DFT results

With r²SCAN, we obtain for Hf2Ni9Zn (P4/mmm) a ρλ product along the least favorable axis of 37.4 ×10⁻¹⁶ Ω m² and a spin polarization P of the electric current of -5 %.

Calculations on La2Ir5AlB2 (P4/mbm) with r²SCAN yield a ρλ product along the least favorable axis of 32.8 ×10⁻¹⁶ Ω m².

With r²SCAN, we obtain for Ti4PdIn5 (P4/mmm) a ρλ product along the least favorable axis of 40.5 ×10⁻¹⁶ Ω m².

Calculations on Ba2RhPt3Sn4 (P-4m2) with r²SCAN yield a ρλ product along the least favorable axis of 48.9 ×10⁻¹⁶ Ω m².

With r²SCAN, we obtain for CaPdAg2 (Cmcm) a ρλ product along the least favorable axis of 21.6 ×10⁻¹⁶ Ω m².

Calculations on AlHf3N2 (P63/mmc) with r²SCAN yield a ρλ product along the least favorable axis of 35.6 ×10⁻¹⁶ Ω m².

With r²SCAN, we obtain for Nb5Mn3 (P4/mmm) a ρλ product along the least favorable axis of 20.9 ×10⁻¹⁶ Ω m².

With r²SCAN+rVV10, we obtain for TaSe4At (P-1) a ρλ product along the least favorable axis of 324 ×10⁻¹⁶ Ω m².

With r²SCAN, we obtain for CaCoPdSi2 (I-4m2) a ρλ product along the least favorable axis of 19.0 ×10⁻¹⁶ Ω m².

Calculations on SrMgPdZn (R3m) with r²SCAN yield a ρλ product along the least favorable axis of 23.6 ×10⁻¹⁶ Ω m².

Calculations on Mg3Ag7Ga2 (I4/mmm) with r²SCAN yield a ρλ product along the least favorable axis of 11.4 ×10⁻¹⁶ Ω m².

With r²SCAN, we obtain for Pd7Cu4Au (P-3m1) a ρλ product along the least favorable axis of 15.5 ×10⁻¹⁶ Ω m².